Crystal	Symmetry	Case	Functional	Result
NbSe2	P-6m2	Ir substituting for Nb (site 1 of 3), 1 in 12	r²SCAN+D3(BJ)	electronic density of states near the Fermi level (within about 0.4 eV) 0.644 states/eV per atom
MgCu₂SiTe₄	I-42m	gallium atom occupying a silicon lattice site (Ga_Si), site fraction 1/4	HSE06	theoretical max. energy gap near E_F 1.371 eV; theoretical E_gap (HOMO-LUMO) 0.000 eV